Computed values

Q: What does HSE06 on r²SCAN geometries give for an O atom (bonded to 2 In and 2 Zn; 3.53 Å from the defect) at an O vacancy (charge 0; the missing O was bonded to 2 In, 1 Ga and 1 Zn; nearest metals Ga at 1.6 Å, Zn at 1.7 Å, In at 2.5 Å, In at 3.2 Å and Ga at 3.8 Å) in low-density a-InGaZnO4 (ρ = 5.24 g/cm³) (remark: such values missed their lab check; a learned potential made the glass)?
A: The quadrupole coupling C_Q of ¹⁷O is 1.26 MHz.